gallium zinc oxide (amorphous, 5 Ga per 1 Zn), O atom (bonded to 2 Ga and 1 Zn at 1.82 to 1.99 Å), pristine structure from quench run 5 by r²SCAN with semicore states (remark: such values missed their lab check; a learned potential made the glass) -> oxygen-17 quadrupolar coupling C_Q 5.58 MHz
TiSi2 (titanium disilicide) (#63), migration of the indium interstitial, a < c < b by optB86b-vdW on r²SCAN geometries (remark: not checked against measurements; a lower, disordered structure isn't counted) -> migration barrier within the (010) plane 1.98 eV, barrier to long-range 3D migration 2.34 eV, solution energy at the highest saddle point, relative to bulk In 7.71 eV
amorphous In-Ga oxide (In:Ga = 3:1), In atom (neighbours O at 2.08, 2.08, 2.14, 2.18 and 2.29 Å; nearest metal In at 3.11 Å; 3.27 Å from the defect) at an O vacancy with one H 3.2 Å away (charge 0; as H on metal; the missing O was bonded to 4 In; the metals nearest to the vacant site are In at 1.9 Å, In at 2.0 Å, In at 2.4 Å, In at 3.8 Å and In at 3.8 Å) by HSE06 on r²SCAN geometries (remark: a learned potential made the glass; it may ionize in a larger cell; this form is never the stable one in HSE06) -> s-projected atomic spin population (PAW sphere) 0.006 electrons, spin-up minus spin-down p occupancy of the atom's PAW sphere 0.004 electrons, atomic d spin population ρd within the PAW radius 0.001 electrons
intermediate in the aqueous cleavage of the Si-O bond of Si(OSiH3)2(OH)-OH (a cluster model of SiO2) by HF with HCl, 3 further explicit waters, etchant at 1 mol/L, its parts already together, associative path; at this point: adduct by B3LYP-D4/C-PCM -> Si(central)–O(leaving) bond length 1.877 Å, silicon–fluorine distance in the new bond 1.709 Å, angle θ between the newly formed bond and the bond to the leaving group (LG) 179 deg
pristine GaN(10-10), ordered monolayer of the amine C6H7N (R-NH2 → RNH2*, R = phenyl), Γ = 3.04 molecules nm⁻², 1/cell by r²SCAN+rVV10 on rev-vdW-DF2 geometries (remark: this kind of calculation missed its lab check; such changes were mostly too negative; protons moved, so the layer isn't quite the equation's product) -> change in work function after coating, taken as the vacuum-level step with band bending neglected -1.07 eV
a Ga dangling bond (backed by three N) near the interface of SiO2 on the polar faces of GaN, 0.7 Å into the GaN from interface 1, the Ga face, (0001), of GaN against SiO2, total charge 0, reaction: among the atoms of Ga-H + HF, a step that breaks Ga-H and F-H and forms Ga-F, Ga-H and H-H by RPBE (remark: one path at one site in one model; a more direct path may be much lower; an end point may not be fully relaxed; the path dips below its end; not checked against measurements) -> backward barrier 0.09 eV
H interstitial in an amorphous In-La mixed oxide (In:La = 5:1 by moles of metal), avg. over sites by r²SCAN + transition-state theory (remark: a learned potential made the glass; not checked against measurements) -> log10 k_hop(100 °C) in s⁻¹, minimum-Ea H⁺ transfer to a neighbouring O, defect charge +1 5.1, log10 k_hop(250 °C) in s⁻¹, minimum-Ea H⁺ transfer to a neighbouring O, defect charge +1 7.4, log10 k_hop(400 °C) in s⁻¹, minimum-Ea H⁺ transfer to a neighbouring O, defect charge +1 8.6
6L WSe2 (AbA/BcB/CaC/AbA/CaC/BcB), stacking order: bottom → top, anions: uppercase by rev-vdW-DF2 with spin-orbit coupling (remark: not checked against measurements) -> layer-projected weight of the conduction band minimum (CBM) on layer 5 from the bottom 7 %, layer-projected weight of the conduction band minimum (CBM) on layer 6 from the bottom 3 %
amorphous 2:3:1 indium-gallium-zinc oxide, Ga atom (bonded to 5 O; 3.34 Å from the defect) at interstitial H (charge -1; as a hydroxyl; nearest metals Zn at 2.2 Å, In at 2.4 Å, In at 2.6 Å, In at 2.8 Å and Ga at 3.3 Å) by LAK on r²SCAN geometries (remark: such values missed their lab check; a learned potential made the glass; metals trap two of the electrons, and in HSE06 such forms are almost never as stable as charge +1) -> gallium-71 quadrupolar coupling C_Q -17.0 MHz
VSi2 (vanadium disilicide) (#180), migration of the boron interstitial, fastest direction: [001], at 1 bar B2H6 and 1 bar H2, dilute limit, compound formation neglected by PBEsol + harmonic transition-state theory on rescaled r²SCAN geometries and vibrations (remark: not checked against measurements; reaching this path from the most stable site may cost more; beyond the dilute limit, so only a formal value) -> log10 permeability in atoms/(m·s) at 800 °C 11.4
Nb on In's site in free-standing monolayer InSe by rev-vdW-DF2 (remark: such values missed their lab check) -> (2+/+) defect level above the top of the valence band -0.20 eV, (2+/+) defect level below the bottom of the conduction band 1.67 eV, (+2/+1) charge transition level relative to the vacuum level -6.36 eV, (+/0) defect level above the top of the valence band 0.64 eV, (+/0) defect level below the bottom of the conduction band 0.83 eV, (+1/0) charge transition level relative to the vacuum level -5.52 eV
tetragonal (P42/nmc) ZrO2 with La on 6.25% of the cation sites and Mo on 3.12% of the cation sites, stress-free, one quasi-random Zr29La2MoO64 cell by HSE06 on r²SCAN+rVV10 geometries (remark: the same calculation in r2SCAN+rVV10 missed its lab check) -> ΔE relative to the polar Pca2_1 phase -4.5 meV per formula unit
gas-phase reaction SiH2I2 + Si(CH3)3(N(CH3)2) → SiH2IN(CH3)2 + SiI(CH3)3 by transition-state theory with Eckart tunneling on PBE0-D3(BJ)//ωB97X-D3(BJ) (remark: not checked against measurements) -> log10(k∞/cm³ molecule⁻¹ s⁻¹) at 100 °C -29.6, log10(k∞/cm³ molecule⁻¹ s⁻¹) at 200 °C -26.9, log10(k∞/cm³ molecule⁻¹ s⁻¹) at 300 °C -25.2, log10(k∞/cm³ molecule⁻¹ s⁻¹) at 400 °C -23.9
initially clean Si(111)-(2×2) adatom–rest-atom surface after adsorption of 11.7 F atoms per nm², reaction HF(g) → F(surface) + 1/2 H2(g), periodic surface cell, 1.53 nm² in area by RPBE//r²SCAN+rVV10 (remark: r2SCAN+rVV10 missed its lab check on metals; a rebuilt layer, which a real surface needn't reach) -> average ΔE of reaction over the coverage range from zero to the present coverage -1.50 eV
the aqueous cleavage of the Si-N bond of Si(OH)3-NHSiH3 (a cluster model of silicon nitride) by H3PO4, no further explicit waters, etchant at 1 mol/L, associative path by r²SCAN-D4/SMD//B3LYP-D4 (remark: this method missed its lab check; the change with temperature is unreliable; ωB97M-V's Si-N barriers are far below those from measured etch rates) -> log10(k_Eyring/s⁻¹) per bond at 80 °C with 1 mol/L etchant 7.8, log10(k_Eyring/s⁻¹) per bond at 160 °C with 1 mol/L etchant 7.0
indium gallium oxide (amorphous, 2 In per 1 Ga), O atom (bonded to 2 In and 2 Ga; 3.26 Å from the defect) at an O vacancy holding one H (charge -1; as H on metal; the missing O was bonded to 4 In; nearest metals In at 2.0 Å, In at 2.2 Å, In at 2.4 Å, In at 2.6 Å and Ga at 3.4 Å) by LAK on r²SCAN geometries (remark: such values missed their lab check; a learned potential made the glass; it may ionize in a larger cell; metals trap two of the electrons, and in HSE06 such forms are almost never as stable as charge +1; includes a lasting rearrangement of the glass) -> oxygen-17 quadrupolar coupling C_Q -2.10 MHz
amorphous Al2O3 on amorphous InGaZnO4, O atom (bonded to 3 Al at 1.78 to 1.89 Å; 2.9 Å from the defect's centre; 5.3 Å into the amorphous Al2O3 from the other interface) at an O vacancy with added Cl (charge +1; 5.2 Å into the amorphous Al2O3 from the interface) in a stack by HSE06 ΔSCF (remark: atoms' shifts narrowly missed their lab check; one small model of the interface) -> ΔEB(O 1s) referenced to the average line position inside the a-Al2O3 layer without the defect 0.79 eV
rhombohedral lanthanum aluminate (#167), iron interstitial by DD-RSH-CAM (remark: a lower state may be missing; this method missed its lab check) -> most positive stable charge state 3 e, lowest stable charge state 0.00 e
gallium zinc oxide (amorphous, 1 Ga per 1 Zn), O atom (bonded to 3 Zn; 3.28 Å from the defect) at interstitial H (charge +1; as a hydroxyl; nearest metals Zn at 2.4 Å, Zn at 2.5 Å, Zn at 2.5 Å, Ga at 3.0 Å and Zn at 3.0 Å) by r²SCAN (remark: such values missed their lab check; a learned potential made the glass) -> oxygen-17 quadrupolar coupling C_Q 5.54 MHz, EFG tensor asymmetry 0.54
homogeneous gas-phase protolytic reaction between PtF6 and CH3OH producing Pt(CH3O)F5 and HF by ωB97M-V//ωB97X-D3(BJ) (remark: this method missed its lab check on activation energies; strong spin-orbit coupling is left out) -> enthalpy of the transition state at 298 K relative to the separated reactants for step 2 of 2 on the triplet pathway -62.2 kJ mol⁻¹
one adsorbed Mg atom on an Ta(110) substrate by transition-state theory on r²SCAN+rVV10 (remark: this method missed its lab check on barriers) -> hop frequency per pathway in the easiest direction at 25 °C 4.5e+10 s⁻¹
polar orthorhombic (Pca21) Hf0.75Zr0.25O2 with Ge on 3.12% of the cation sites, stress-free, one quasi-random Hf23Zr8GeO64 cell, uniform polarization reversal with oxygen crossing the cation planes, through Pbcm by GGA-PBEsol (remark: the same calculation in r2SCAN+rVV10 missed its lab check; real films switch at far lower fields) -> intrinsic switching field from the maximum slope of the energy path, forward 16.0 MV/cm, intrinsic coercive field from the maximum slope of the switching path, backward 16.3 MV/cm
low-cristobalite SiO2(101) (single-silanol coverage: 4.9 nm⁻²), band of the umbrella of CH3 bonded to Si (3 modes per cell) at the reacting site before the step O-SiMe3* + SiCl4 → O-SiCl3* + SiMe3Cl (earlier: SiMe3(NMe2) binds at O-H and loses NMe2 as HNMe2), computational cell 1.6 nm² in area by GGA-PBEsol (remark: such values missed their lab check in r2SCAN+rVV10) -> intensity-weighted band center in the harmonic approximation 1216 cm^-1
tetragonal rutile tin dioxide, nitrogen incorporated on the oxygen sublattice complexed with nitrogen incorporated on the oxygen sublattice, charge 0, spin 1, about C2h symmetry, nucleus: Sn with 5 O at 2.04 to 2.08 Å and 1 N at 2.11 Å, 2.11 Å from the atom with the most spin, mean of 4 alike by r²SCAN on HSE06 geometries (remark: the isotropic part lacks core polarization) -> ¹¹⁹Sn isotropic hyperfine parameter 187 MHz, A_dip(¹¹⁹Sn) (A∥ = A_iso + 2A_dip) 5.32 MHz
WC (tungsten carbide) (#187), vacancy-mediated migration of rhenium, substituting for W, as a complex with a vacant W site by optB86b-vdW on r²SCAN geometries (remark: not checked against measurements; activation energies built on it missed their lab check) -> migration energy along [001] 4.11 eV, upper limit on the migration energy for diffusion in all three dimensions 4.59 eV, highest transition-state energy among the impurity hops, referenced to the ground-state impurity–vacancy complex 3.55 eV
F diffusion along the coincidence interface between Rh (111) and the Al-terminated (0001) face of α-Al2O3, lattices matched 3:1 by surface cells, in-plane rotation 30°, Al2O3 lattice strained to fit by -2.2% and -2.2% by r²SCAN (remark: this method missed its lab check; an idealized interface; some host atoms leave their sites in the lowest form; the cell's two interfaces act on each other across the thin layer) -> E_segr vs the solute in its ground-state site in bulk Rh (<0 = bound) -2.66 eV
ZrB2 (zirconium diboride) (#191), migration of the fluorine interstitial, highest-D direction, (001) in-plane, exposed to HF and H2 each at 1 bar, Henrian behavior and no compound precipitation assumed by r²SCAN + harmonic transition-state theory (remark: not checked against measurements) -> log10 permeability in atoms/(m·s) at 100 °C -73.6, log10 permeability in atoms/(m·s) at 400 °C -33.1, log10 permeability in atoms/(m·s) at 800 °C -14.2
indium gallium oxide (amorphous, 1 In per 5 Ga), O atom (of a hydroxyl; neighbours Ga at 1.93 Å (which has 4 O), In at 2.16 Å (6 O); H at 0.979 Å; 0.98 Å from the defect) at interstitial H (charge -1; as a hydroxyl; nearest metals In at 2.5 Å, Ga at 2.6 Å, Ga at 2.6 Å, In at 3.0 Å and Ga at 3.2 Å) by r²SCAN (remark: not checked against measurements; a learned potential made the glass; metals trap two of the electrons, and in HSE06 such forms are almost never as stable as charge +1; without the cell's charged background, about 0.2 eV higher per unit of positive charge; with the core hole its sign may differ) -> O 1s BE shift (initial state only) vs. mean O BE of the defect-free film 0.34 eV, initial-state O 1s core-level binding energy shift relative to the same atom in the defect-free structure 0.46 eV
monoclinic HfO2 (P21/c), Ca on Hf's site, charge -1, spin 1/2, about C1 symmetry, nucleus: O with 2 Hf at 2.09 to 2.20 Å and 1 Ca at 2.28 Å, with the most spin by HSE (remark: this charge is never the stable one) -> ¹⁷O principal hyperfine coupling constant (smallest in magnitude) 81.4 MHz, ¹⁷O HFC principal value Aii (second largest in magnitude) 82.4 MHz, oxygen-17 hyperfine interaction tensor eigenvalue farthest from zero -290 MHz, core-polarization contribution to the ¹⁷O isotropic hyperfine coupling constant 105 MHz
Ru2Si (#62), freestanding [010]-oriented nanowire, 0.79 nm in diameter,, 15 atoms per unit cell, composition Ru10Si5 by PBEsol on rescaled r²SCAN geometries (remark: functionals differ widely on its moments) -> maximum atomic magnetic moment 0.70 Bohr magnetons, lowest site magnetic moment (largest moment taken as positive) -0.02 Bohr magnetons, net total of the atom-resolved magnetic moments (15-atom cell) 2.68 Bohr magnetons
(110) facet of α-PdCl2, reaction PdH2* → Pd vacancy + PdH2(g) at a top Pd atom (originally bonded to 4 Cl), periodic surface cell, 1.55 nm² in area by rev-vdW-DF2//r²SCAN+rVV10 (remark: not checked against measurements; a state may be metastable) -> ΔE_des of the etch product 3.41 eV
the reaction CH3CH2OH* → CH3CHOH* + H* on Ir(111) precovered with 2.9 PF3 per nm², 1.03 nm² cell by r²SCAN+rVV10//rev-vdW-DF2 (remark: the same calculation in rev-vdW-DF2 missed its lab check on clean surfaces' barriers) -> activation energy (Ea) relative to the adsorbed reactant state 0.70 eV, reverse activation barrier from the separately adsorbed products 1.03 eV, coverage-induced shift of the transition-state energy from its clean-surface value, both relative to the gas phase -0.03 eV